Task: estimate the r²SCAN result for Mg incorporated on the Mn sublattice (Mg(Mn)) (next to 4 Co and 4 Mn) in intermetallic Mn2CoAl (space group No. 216) (sublattice concentration 1/16) (remark: doubtful: the run may have ended in a false, metastable or unconverged electronic or spin state).
Answer: substitution energy 0.7 eV